DFT results

optB88-vdW on rev-vdW-DF2 geometries predicts that an ordered monolayer of the carboxylic acid C7HF5O2 (R-COOH → RCOO* + ½ H2, R = pentafluorophenyl) on bare (111)-oriented platinum surface (molecular coverage 3 nm⁻², 1 per periodic cell) (remark: this kind of calculation missed its lab check; such changes were mostly too negative; noisy by about 0.05 eV) has a change in work function after coating (Δφ) of -0.38 eV.
HSE06 on r²SCAN geometries predicts that an H atom (neighbours Ga at 1.61 Å (which has 5 O); nearest O at 2.61 and 2.73 Å) at an O vacancy holding one H (charge 0; as H on metal; the missing O was bonded to 3 Ga; nearest metals Ga at 2.1 Å, Ga at 2.3 Å, Ga at 2.5 Å, Ga at 3.2 Å and In at 3.4 Å) in amorphous indium-gallium oxide (1:5 In:Ga) (remark: a learned potential made the glass; this form is never the stable one in HSE06) has a s-orbital spin population in the atom's PAW sphere of 0.001 electrons.
ωB97M-V//ωB97X-D3(BJ) predicts that the bimolecular gas-phase exchange InCl3 + SiH(CH3)3 → InHCl2 + SiCl(CH3)3 (remark: not checked against measurements) has a ΔH‡ (298 K, singlet path, vs. separated reactants) of 45.2 kJ/mol.
HSE06 on r²SCAN geometries gives an In atom (neighbours O at 2.07, 2.11, 2.15, 2.18, 2.26 and 2.40 Å; nearest metal In at 3.16 Å; 3.19 Å from the defect) at interstitial H (charge +1; as a hydroxyl; nearest metals In at 2.5 Å, In at 2.7 Å, In at 2.9 Å, In at 3.2 Å and In at 3.3 Å) in amorphous indium-gallium oxide (3:1 In:Ga) (remark: such values missed their lab check, which had only other elements; a learned potential made the glass) a ¹¹⁵In NQCC (C_Q) of 205 MHz and a η (EFG) of 0.75.
r²SCAN with semicore states predicts that an In atom (bonded to 6 O at 2.06 to 2.44 Å) (the higher in coupling of 2 such) in amorphous-phase In2O3 (quenched, defect-free, sample ID 6) (remark: such values missed their lab check, which had only other elements; a learned potential made the glass) has a ¹¹⁵In NQCC (C_Q) of 182 MHz.
r²SCAN with HSE06 band edges predicts that tantalum-site cobalt in B-tantalum pentoxide [C2/c] (remark: such peaks were too low in GaN; this method missed its lab check on levels) has an emission maximum assuming radiative hole capture by a center of charge -3 of 1.99 eV.
DFT (r2SCAN) gives interfacial Cu in coherently matched Rh(111)/Ru(0001) (most stable site, 1 solute atom per 0.75 nm² of interface area, commensurate at 1:1 surface cells, rotation 0°, ε(Ru) = -0.6% and -0.6%) (remark: an idealized interface, with no sites tried inside the Ru) a nearest Rh neighbour distance from the Cu solute of 2.68 angstrom, a Bader charge of the Cu solute of 0.23 e and a Voronoi volume of the Cu solute of 13.7 Å³.
DD-r²SCAN predicts that Ge on Si's site next to S on C's site in 4H-SiC [P63mc] (on the hexagonal site of C and the hexagonal site of Si, net spin 0 μB at charge +2 and 1 μB at charge +1) (remark: the pair isn't bound at some charges; from an extrapolated curve; such values missed their lab check) has an energy released on relaxing charge state +1 from the equilibrium geometry of charge state +2 to its own of 0.43 eV and a Huang-Rhys parameter for charge state +1, from the relaxed geometry of charge state +2 of 8.3.
optB86b-vdW on r²SCAN geometries gives vacancy-assisted scandium migration in WSi2 (tungsten disilicide) [I4/mmm] (substituting for W, as a complex with a vacant W site) (remark: the same calculation in r2SCAN missed its lab check; may not be converged with the cell's size; an upper bound) an activation energy of diffusion at a fixed vacancy concentration of 6.31 eV.
DD-PBE0 on r²SCAN+rVV10 geometries gives a rock-salt MgO supercell with 4 of its 16 Mg atoms replaced by Zn (one quasi-random cell, stress-free, space group Fmm2) (remark: not checked against measurements) a theoretical bandgap energy of 6.1 eV.
DFT (r2SCAN) predicts that a Zn atom (bonded to 4 O; 2.35 Å from the defect) at interstitial H (charge -1; as a hydroxyl; nearest metals Zn at 2.3 Å, Zn at 2.5 Å, Zn at 2.5 Å, Zn at 2.6 Å and Ga at 2.9 Å) in amorphous mixed oxide of indium, gallium and zinc in the atomic proportions 1:1:4 (remark: not checked against measurements; a learned potential made the glass; it may ionize in a larger cell; metals trap two of the electrons, and in HSE06 such forms are almost never as stable as charge +1; includes a lasting rearrangement of the glass; without the cell's charged background, about 0.2 eV higher per unit of positive charge; with the core hole its sign may differ) has an initial-state chemical shift of the Zn 1s binding energy from its mean in the defect-free film of -0.10 eV and a ΔEB(Zn 1s, initial state) with respect to the same site in the defect-free cell of 0.07 eV.
DFT (PBEsol) predicts that the band of the O-H stretch of OH bonded to two Hf (the higher in wavenumber of 2 such; one mode per cell) at the reacting site after the step O-H* + O-MoO2Cl* → (O)2MoO2* + HCl (earlier: MoO2Cl2 binds at O-H and loses Cl as HCl) on hydroxylated (001) face of monoclinic-phase HfO2 with bridge-bonded OH at an areal density of 7.6 nm⁻² (cell area 1.1 nm²) (remark: such values missed their lab check in r2SCAN+rVV10; the product may have lower forms) has a harmonic vibrational wavenumber ν̃ of 3737 cm⁻¹.
DD-RSH-CAM predicts that B on As's site in Ga7AlAs8 [F-43m] (an ordered alloy, on the 16e site with 4 Ga neighbours at a mean 2.46 Å) (remark: this charge state isn't settled) has a closest boron–gallium distance, charge state 0 of 2.08 angstrom and an off-center displacement of B (charge state 0) of 0.08 angstrom.
HSE06 ΔSCF on r²SCAN+rVV10 geometries gives a C atom (in a molecule with no bond to the surface; bonded to 3 H and N; one of 2 alike) of intact adsorbed SiH3(NMe2) on α-cristobalite SiO2(101) slab with single (Q3) silanols at a coverage of 4.9 nm⁻² (coverage 0.61 × 10¹⁴ cm⁻²) (remark: its lab check passed, but had no case like this) a C 1s core-level binding energy (CLBE, from the surface's pre-adsorption vacuum level, aligned to one measured peak) of 291.51 eV.
HISS gives missing O atom near the interface of amorphous La2O3 with amorphous SiO2 (6.1 Å into the amorphous La2O3 from interface 1, total charge +2, reaction: H in the O vacancy + H on a nearby anion → the vacancy + H2) (remark: one path at one site in one model; the end is hardly a minimum; not checked against measurements) an Ea,rev of 0.02 eV and a ΔE = E_final − E_initial of 1.33 eV.
transition-state theory on rev-vdW-DF2//r²SCAN+rVV10 predicts that the etch step (*Si)(*SiH)SiF2 + HF(g) + HF(g) → (*Si)SiF3 + *SiH2 + HF(g) (HF breaking the Si-Si chain bond, with a second HF as the proton's relay; once the site has reacted with 1 HF) on hydrogen-terminated silicon (110) with one Si-H bond per top-layer atom (1.25 nm² surface cell) (remark: r2SCAN+rVV10 missed its lab check on barriers; a lower path may exist; other bonds change too) has a base-10 logarithm of the first-order rate constant in s⁻¹ for reaction of the adsorbed reactant at 25 °C of -11.1, a base-10 logarithm of the first-order rate constant in s⁻¹ for reaction of the adsorbed reactant at 250 °C of -1.8 and a base-10 logarithm of the first-order rate constant in s⁻¹ for reaction of the adsorbed reactant at 600 °C of 3.1.
hybrid DFT (HSE06) gives lithium-site barium in ferroelectric lithium niobate [R3c] (remark: the host's gap is unsure; this method missed its lab check) a (0/+) charge transition level above the VBM of 4.54 eV and a (0/+) charge transition level below the CBM of 0.59 eV.
r²SCAN+rVV10 predicts that Au/Cu(100) (single adatom, 3% biaxial tensile strain) has an adatom–Cu bond length (shortest) at the most stable site of 2.52 angstrom, an adsorption height at the most stable site, measured from the clean surface's topmost atom of 1.70 angstrom, a net atomic charge from Bader analysis at the most stable site of -0.41 e and an adatom local spin magnetic moment, magnitude, by Hirshfeld analysis at the energetically most favourable site of 0.00 Bohr magnetons.
rev-vdW-DF2 gives O2(ads) → 2 O(ads) on Ir(211) with 9.1 preadsorbed O atoms per nm² (surface cell area 1.09 nm²) (remark: this method missed its lab check on clean surfaces' barriers; the layer has a lower arrangement that the search missed; the layer rearranges into a higher form than its reference, and a lower one may exist; the search may have missed a lower arrangement of the layer; any barrier to entering the layer is left out) an ETS − E(gas-phase reactant) of -0.86 eV.
HSE06 on r²SCAN geometries gives an O atom (bonded to 2 In and 2 Zn; 3.35 Å from the defect) at an O vacancy with one H 2.6 Å away (charge -1; as H on metal; the missing O was bonded to 2 In and 1 Zn; the metals nearest to the vacant site are Zn at 1.7 Å, In at 1.7 Å, In at 1.9 Å, In at 3.2 Å and Zn at 3.7 Å) in amorphous indium-zinc oxide (1:2 In:Zn) (remark: such values missed their lab check; a learned potential made the glass; metals trap two of the electrons, and in HSE06 such forms are almost never as stable as charge +1) an oxygen-17 quadrupolar coupling C_Q of 1.69 MHz.
hybrid DFT (HSE06) predicts that a hydrogen interstitial paired with magnesium-site aluminum in MgO (magnesium oxide) (charge +1, spin 1/2, about Cs symmetry, nucleus: Mg with 1 H at 1.87 Å and 6 O at 2.07 to 2.20 Å, 1.87 Å from the atom with the most spin, mean of 2 alike) (remark: this charge is never the stable one; the isotropic part lacks core polarization) has a ²⁵Mg Fermi contact term a_iso of 2.11 MHz and a ²⁵Mg axial hyperfine parameter b (A∥ = a + 2b) of -0.74 MHz.
rev-vdW-DF2 predicts that a single Os adatom on bare TaC(100) (remark: the same calculation in r2SCAN+rVV10 missed its lab check on barriers) has a hopping barrier along the easiest diffusion direction of 0.371 eV.
hybrid DFT (HSE06) gives Mg on Ga's site next to a vacancy of P in zinc-blende GaP [F-43m] (charge +1, spin 1/2, about C3v symmetry, nucleus: Mg with 3 P at 2.46 Å, part of the defect, 3.95 Å from the atom with the most spin) (remark: this charge is never the stable one) a ²⁵Mg NQCC of 18.0 MHz, a quadrupole asymmetry parameter of 0.00, a spin-up minus spin-down electron count in the atom's Voronoi cell of 0.146 electrons, a s-orbital spin population in the atom's PAW sphere of 0.002 electrons and a l = 1 component of the spin population in the atom's PAW sphere of 0.008 electrons.
HISS predicts that Cl-doped amorphous In-Zn-O (one Cl_O, In:Zn = 1:5) (remark: a learned potential made the glass; not checked against measurements; some sites trap no further electrons; some of its traps are shallow in r2SCAN, and may ionise in a larger cell) has a standard deviation of the ε(+1/-1) transition level across defect sites of 0.50 eV.